Simulation summary

Q: What does LDA give for Hf6NbCr2In3 (Cmmm) (remark: doubtful: it includes the strain energy of another functional's geometry)?
A: The energy of mixing from Hf2CrIn and Hf2NbIn in the P4/mmm structure is 19.28 meV/atom.